We ran r²SCAN + spin-orbit coupling on Sr2H3Cl [P-3m1, no. 164] and found that its spin-orbit-induced spin splitting in the valence band is 0.00 meV, its α (VB spin splitting) is 0.00 eV Å, its spin splitting of the conduction band is 0.00 meV and its spin-splitting parameter α of the conduction band is 0.00 eV Å.

We ran r²SCAN + spin-orbit coupling on Pb2GeS4 [P2_1/c, no. 14] and found that its spin-orbit-induced spin splitting in the valence band is 0.00 meV, its α (VB spin splitting) is 0.00 eV Å, its spin splitting of the conduction band is 0.00 meV and its spin-splitting parameter α of the conduction band is 0.00 eV Å.

When ordered CuTe0.5Se1.5 [Cc, no. 9] is calculated with r²SCAN + spin-orbit coupling, the spin-orbit-induced spin splitting in the valence band is 29 meV, the α (VB spin splitting) is 0.50 eV Å and the spin splitting of the conduction band is 100 meV.

When C2H3CuO2 [P2_1/m, no. 11] is calculated with r²SCAN + spin-orbit coupling, the spin-orbit-induced spin splitting in the valence band is 0.00 meV, the α (VB spin splitting) is 0.00 eV Å, the spin splitting of the conduction band is 0.00 meV and the spin-splitting parameter α of the conduction band is 0.00 eV Å.

We ran r²SCAN + spin-orbit coupling on Ca3PdAs2 [Pnma, no. 62] and found that its spin-orbit-induced spin splitting in the valence band is 0.00 meV, its α (VB spin splitting) is 0.00 eV Å, its spin splitting of the conduction band is 0.00 meV and its spin-splitting parameter α of the conduction band is 0.00 eV Å.

When BaSc2(SeO3)4 [P-1] is calculated with r²SCAN + spin-orbit coupling, the spin-orbit-induced spin splitting in the valence band is 0.00 meV, the α (VB spin splitting) is 0.00 eV Å, the spin splitting of the conduction band is 0.00 meV and the spin-splitting parameter α of the conduction band is 0.00 eV Å.

We ran r²SCAN + spin-orbit coupling on Na3Y3TeS8 [R-3m, no. 166] and found that its spin-orbit-induced spin splitting in the valence band is 0.00 meV, its α (VB spin splitting) is 0.00 eV Å, its spin splitting of the conduction band is 0.00 meV and its spin-splitting parameter α of the conduction band is 0.00 eV Å.

When NaInHfF6 [P-31c, no. 163] is calculated with r²SCAN + spin-orbit coupling, the spin-orbit-induced spin splitting in the valence band is 0.00 meV, the α (VB spin splitting) is 0.00 eV Å, the spin splitting of the conduction band is 0.00 meV and the spin-splitting parameter α of the conduction band is 0.00 eV Å.

We ran r²SCAN + spin-orbit coupling on SrZrGeO5 [C2/c, no. 15] and found that its spin-orbit-induced spin splitting in the valence band is 0.00 meV, its α (VB spin splitting) is 0.00 eV Å, its spin splitting of the conduction band is 0.00 meV and its spin-splitting parameter α of the conduction band is 0.00 eV Å.

We ran r²SCAN + spin-orbit coupling on Ca3ZnON2 [P4/mmm, no. 123] and found that its spin-orbit-induced spin splitting in the valence band is 0.00 meV, its α (VB spin splitting) is 0.00 eV Å, its spin splitting of the conduction band is 0.00 meV and its spin-splitting parameter α of the conduction band is 0.00 eV Å.

We ran r²SCAN + spin-orbit coupling on Y3ScS6 [Pnnm, no. 58] and found that its spin-orbit-induced spin splitting in the valence band is 0.00 meV, its α (VB spin splitting) is 0.00 eV Å, its spin splitting of the conduction band is 0.00 meV and its spin-splitting parameter α of the conduction band is 0.00 eV Å.

We ran r²SCAN + spin-orbit coupling on C10H8N2O2S2Sn [P-1, no. 2] and found that its spin-orbit-induced spin splitting in the valence band is 0.00 meV, its α (VB spin splitting) is 0.00 eV Å, its spin splitting of the conduction band is 0.00 meV and its spin-splitting parameter α of the conduction band is 0.00 eV Å.

We ran r²SCAN + spin-orbit coupling on (NH4)3(HSO4)(SO4) [C2, no. 5] and found that its spin-orbit-induced spin splitting in the valence band is 0.00 meV and its spin splitting of the conduction band is 0.00 meV.

When K2NaYBr6 [P2_1/c, no. 14] is calculated with r²SCAN + spin-orbit coupling, the spin-orbit-induced spin splitting in the valence band is 0.00 meV, the α (VB spin splitting) is 0.00 eV Å, the spin splitting of the conduction band is 0.00 meV and the spin-splitting parameter α of the conduction band is 0.00 eV Å.

When C15H14N2OS [P-1, no. 2] is calculated with r²SCAN + spin-orbit coupling, the spin-orbit-induced spin splitting in the valence band is 0.00 meV, the α (VB spin splitting) is 0.00 eV Å, the spin splitting of the conduction band is 0.00 meV and the spin-splitting parameter α of the conduction band is 0.00 eV Å.

We ran r²SCAN + spin-orbit coupling on K2B12F12·4H2O [P-1, no. 2] and found that its spin-orbit-induced spin splitting in the valence band is 0.00 meV, its α (VB spin splitting) is 0.00 eV Å, its spin splitting of the conduction band is 0.00 meV and its spin-splitting parameter α of the conduction band is 0.00 eV Å.

When LiAcNH [P4/nmm, no. 129] is calculated with r²SCAN + spin-orbit coupling, the spin-orbit-induced spin splitting in the valence band is 0.00 meV, the α (VB spin splitting) is 0.00 eV Å, the spin splitting of the conduction band is 0.00 meV and the spin-splitting parameter α of the conduction band is 0.00 eV Å.

When KAuI2 (potassium diiodoaurate(I)) [R-3m, no. 166] is calculated with r²SCAN + spin-orbit coupling, the spin-orbit-induced spin splitting in the valence band is 0.00 meV, the α (VB spin splitting) is 0.00 eV Å, the spin splitting of the conduction band is 0.00 meV and the spin-splitting parameter α of the conduction band is 0.00 eV Å.

When C8H8N2OS [P-1, no. 2] is calculated with r²SCAN + spin-orbit coupling, the spin-orbit-induced spin splitting in the valence band is 0.00 meV, the α (VB spin splitting) is 0.00 eV Å, the spin splitting of the conduction band is 0.00 meV and the spin-splitting parameter α of the conduction band is 0.00 eV Å.

We ran r²SCAN + spin-orbit coupling on NaSbP2S6 [P2_1, no. 4] and found that its spin-orbit-induced spin splitting in the valence band is 11 meV, its α (VB spin splitting) is 0.10 eV Å, its spin splitting of the conduction band is 150 meV and its spin-splitting parameter α of the conduction band is 0.68 eV Å.

When Rb2CuInCl6 [Fm-3m] is calculated with r²SCAN + spin-orbit coupling, the spin-orbit-induced spin splitting in the valence band is 0.00 meV, the α (VB spin splitting) is 0.00 eV Å, the spin splitting of the conduction band is 0.00 meV and the spin-splitting parameter α of the conduction band is 0.00 eV Å.

We ran r²SCAN + spin-orbit coupling on Hf2MoO4(PO4)2 [Pbcn, no. 60] and found that its spin-orbit-induced spin splitting in the valence band is 0.00 meV, its α (VB spin splitting) is 0.00 eV Å, its spin splitting of the conduction band is 0.00 meV and its spin-splitting parameter α of the conduction band is 0.00 eV Å.

We ran r²SCAN + spin-orbit coupling on 4H-lead diiodide and found that its spin-orbit-induced spin splitting in the valence band is 0.00 meV, its α (VB spin splitting) is 0.07 eV Å, its spin splitting of the conduction band is 0.00 meV and its spin-splitting parameter α of the conduction band is 0.08 eV Å.

When Ca3GeCl8 [R-3m, no. 166] is calculated with r²SCAN + spin-orbit coupling, the spin-orbit-induced spin splitting in the valence band is 0.00 meV, the α (VB spin splitting) is 0.00 eV Å, the spin splitting of the conduction band is 0.00 meV and the spin-splitting parameter α of the conduction band is 0.00 eV Å.

When YTiTaO6 (yttrium titanium tantalum oxide) [P-31c, no. 163] is calculated with r²SCAN + spin-orbit coupling, the spin-orbit-induced spin splitting in the valence band is 0.00 meV, the α (VB spin splitting) is 0.00 eV Å, the spin splitting of the conduction band is 0.00 meV and the spin-splitting parameter α of the conduction band is 0.00 eV Å.

When BeCl2·4H2O [P21/c] is calculated with r²SCAN + spin-orbit coupling, the spin-orbit-induced spin splitting in the valence band is 0.00 meV, the α (VB spin splitting) is 0.00 eV Å, the spin splitting of the conduction band is 0.00 meV and the spin-splitting parameter α of the conduction band is 0.00 eV Å.

We ran r²SCAN + spin-orbit coupling on Li5AgCl6 [C2/m, no. 12] and found that its spin-orbit-induced spin splitting in the valence band is 0.00 meV, its α (VB spin splitting) is 0.00 eV Å, its spin splitting of the conduction band is 0.00 meV and its spin-splitting parameter α of the conduction band is 0.00 eV Å.

When NaAs4O6Br [Pnma, no. 62] is calculated with r²SCAN + spin-orbit coupling, the spin-orbit-induced spin splitting in the valence band is 0.00 meV, the α (VB spin splitting) is 0.00 eV Å, the spin splitting of the conduction band is 0.00 meV and the spin-splitting parameter α of the conduction band is 0.00 eV Å.

When K2CaThF8 [I-4m2, no. 119] is calculated with r²SCAN + spin-orbit coupling, the spin-orbit-induced spin splitting in the valence band is 0.00 meV and the spin splitting of the conduction band is 0.00 meV.

We ran r²SCAN + spin-orbit coupling on Cs2ScGaS4 [Fddd, no. 70] and found that its spin-orbit-induced spin splitting in the valence band is 0.00 meV, its α (VB spin splitting) is 0.00 eV Å, its spin splitting of the conduction band is 0.00 meV and its spin-splitting parameter α of the conduction band is 0.00 eV Å.

We ran r²SCAN + spin-orbit coupling on ordered Cd0.5Zn0.5S [Cm, no. 8] and found that its spin-orbit-induced spin splitting in the valence band is 0.00 meV and its spin splitting of the conduction band is 0.00 meV.

When Cs2Mg(SeO4)2·6H2O Tutton's salt is calculated with r²SCAN + spin-orbit coupling, the spin-orbit-induced spin splitting in the valence band is 0.00 meV, the α (VB spin splitting) is 0.00 eV Å, the spin splitting of the conduction band is 0.00 meV and the spin-splitting parameter α of the conduction band is 0.00 eV Å.